Computed values

ZrFeSi in P4/nmm by r2SCAN with spin–orbit coupling → magnetocrystalline anisotropy K -0.73 MJ/m³, magneto-crystalline anisotropy energy E_MCA -0.21 meV per magnetic atom
Nb4VMn5 in P4/mmm by r²SCAN → energy above the convex hull 76 meV per atom
Li2Cu2Br5 in P-1 by r2SCAN+rVV10 shifted to the HSE06 gap → optical constant n at 589 nm 1.24
Hf4Co2In4Sn in P2/m by r2SCAN with spin–orbit coupling → orbital moment of Co with magnetisation in the [0.72 0 1] direction 0.065 μB, orbital moment of Co with magnetisation in the [1 0 −0.43] direction 0.060 μB